Calculated properties

SiMe3(NH2) adsorbed on bare Cu(111), molecular adsorbate, areal density 1.14 nm⁻² by rev-vdW-DF2 -> shortest bond from adsorbate N to surface Cu 2.15 Å